First-principles data

formula; symmetry; system; theory; calculated largest energy gap near the Fermi level [eV]; calculated HOMO-LUMO gap [eV]
SnGe3SeTe3; Cm, #8; neutral Ge-on-Sn antisite defect, 48-atom cell; HSEsol; 0.503; 0.503